First-principles data

r²SCAN predicts that an O atom (bonded to 1 In and 3 Zn; 3.60 Å from the defect) at an O vacancy (charge 0; the missing O was bonded to 1 In, 1 Ga and 2 Zn; nearest metals In at 1.9 Å, Zn at 2.0 Å, Zn at 2.2 Å, Ga at 2.3 Å and Zn at 3.6 Å) in InGaZnO₄ in a low-density amorphous state at 5.53 g/cm³ (remark: such values missed their lab check; a learned potential made the glass) has an oxygen-17 quadrupolar coupling C_Q of 3.25 MHz and an asymmetry parameter η of the electric field gradient tensor of 0.25.